Calculated properties

* Hf3ZrN (Pm-3m): GGA-PBEsol volume 17.8 Å³ per atom